Calculated properties

orthorhombic PbMg₂GeN₄ (Pmn2₁) was studied in DFT-PBEsol, where its electron band mass equals 0.13 mₑ.
indium aluminum nitride (InAl<sub>3</sub>N<sub>4</sub>) (P3m1) (+3% [0001] uniaxial strain) was studied in PET-MAD-S 1.6 (machine-learned potential), where its lattice thermal conductivity at 300 K, averaged over x, y and z equals 90.63 W/(m K), its lattice thermal conductivity κ<sub>⊥</sub> (normal to c) at 300 K equals 115.9 W/(m K), its lattice thermal conductivity κ<sub>L</sub> along c at 300 K equals 40.13 W/(m K) and its isotropic average of the lattice thermal conductivity tensor at 300 K in the absence of isotopic disorder equals 91.14 W/(m K).
intermetallic MnZnSn (P4/nmm) (lattice fixed to that of MnZnGe) was studied in optB88-vdW, where its calculated VBM–CBM gap equals 0.00 eV.
Within DFT-PBEsol, CaO2 (Cmcm) (+3% biaxial strain in the (001) plane) is found to have a volume per atom of 14.6 Å^3/atom.
Cu<sub>3</sub>GeN (Pm-3m) was studied in DFT-r2SCAN, where its frequency of the lowest Γ-point optical mode (negative values denote imaginary frequencies) equals -79.57 1/cm.
Y4InAl2N7 (R3m) was studied in PET-MAD-S 1.6 (machine-learned potential), where its modulus of rigidity (Hill average) equals 81.82 GPa, its VRH Young's modulus equals 213.0 GPa, its single-crystal elastic constant C11 equals 302.0 GPa, its single-crystal elastic constant C12 equals 138.4 GPa, its single-crystal elastic constant C13 equals 90.97 GPa and its single-crystal elastic constant C33 equals 365.3 GPa.
Within HISS, Eu<sub>4</sub>MgSe<sub>2</sub>Te<sub>3</sub> (R3m) is found to have a magnetic moment of 2.80 μB/atom.
Within mBEEF, cadmium zinc sulfide (CdZnS<sub>2</sub>) (I-42d) is found to have a volume per atom of 22.6 Å^3/atom.
Within DFT-r2SCAN, cesium thallium barium bromide (CsTlBa<sub>2</sub>Br<sub>6</sub>) (R3) is found to have a calculated VBM–CBM gap of 4.80 eV.
Within ωB97X, potassium indium fluoride (KIn<sub>2</sub>F<sub>7</sub>) (Cmmm) is found to have a calculated minimum direct band gap of 11.25 eV.
Within DFT-r2SCAN, intermetallic NbRu<sub>3</sub>Co<sub>2</sub> (P-6m2) is found to have a frequency of the lowest Γ-point optical mode (negative values denote imaginary frequencies) of 55.51 1/cm.
PdPtNi<sub>2</sub>GeSi (P4mm) was studied in HSEsol, where its volume per atom equals 12.6 Å^3/atom.
intermetallic Sr<sub>4</sub>Sc<sub>4</sub>In<sub>3</sub>Ga (I4mm) (+1% [110] uniaxial strain) was studied in DFT-PBEsol, where its mean transverse strain ε<sub>trans</sub> equals -0.265 %.
Within HSE03, Cd2ZnSSe2 (P3m1) is found to have a calculated VBM–CBM gap of 1.55 eV.
Within MACE-MPA-0 (machine-learned potential), intermetallic Ta<sub>3</sub>Mn<sub>2</sub>Fe (P4/mmm) (remark: without LO-TO splitting) is found to have an ω<sub>max</sub>(Γ) of 251 1/cm.
Within DFT-PBEsol, NaPS<sub>2</sub> (C2/c) (lattice fixed to that of NaAsS<sub>2</sub>) is found to have a frequency of the lowest Γ-point optical mode (negative values denote imaginary frequencies) of -104.5 1/cm.
Within GFN1-xTB (tight binding), AlB<sub>4</sub>P<sub>3</sub>As<sub>2</sub> (R3m) (P = 3 GPa) is found to have a calculated VBM–CBM gap of 0.37 eV.
Within DFT-r2SCAN, Tl2SCl4IBr (I4mm) (on the lattice of Cs2SCl4IBr) is found to have a frequency of the lowest Γ-point optical mode (negative values denote imaginary frequencies) of -25.28 1/cm.
Within r²SCAN+rVV10, ZrV<sub>2</sub>S<sub>4</sub>Se<sub>2</sub> (P-3m1) (ε<sub>biax</sub> = -2.25% in the (0001) plane, all other strains zero) (remark: without LO-TO splitting) is found to have an ω<sub>max</sub>(Γ) of 398 1/cm.
Within DFT-PBEsol, mercury tantalum oxide (HgTa<sub>2</sub>O<sub>6</sub>) (Imm2) is found to have a volume per atom of 13.0 Å^3/atom.
indium scandium aluminum nitride (InScAlN<sub>3</sub>) (C2/m) was studied in MACE-MPA-0 (machine-learned potential), where its E<sub>f</sub> equals -0.89 eV atom⁻¹.
gallium aluminum antimonide (Ga<sub>4</sub>AlSb<sub>5</sub>) (I-4) was studied in DFT (LDA) (remark: without LO-TO splitting), where its ω<sub>max</sub>(Γ) equals 310 1/cm.
Experimentally, unstrained ZnS (zinc blende, F-43m) has a band gap of 3.68 eV (direct, bulk). Within r²SCANh, 15R-ZnS (R3m) (+1.6% biaxial strain in the (0001) plane) is found to have a calculated minimum direct band gap of 3.314 eV.
Within r²SCAN+D3(BJ)+SOC, intermetallic Ti<sub>2</sub>TaW<sub>3</sub> (P3m1) is found to have an E<sub>f</sub> of -0.04 eV atom⁻¹.